elemental silver (Fm3̄m), La replacing Ag at the coherent twin interface with (111) twin plane, bulk site taken as the zero of energy
functional: r²SCAN (VASP)
remark: not checked against measurements
site energy at 0.0 Å from the fault center (hexagonal stacking): -0.023 eV
segregation energy in a cubic-stacked layer 2.4 Å from the fault centre: -0.024 eV
segregation energy in a cubic-stacked layer 4.8 Å from the fault centre: 0.002 eV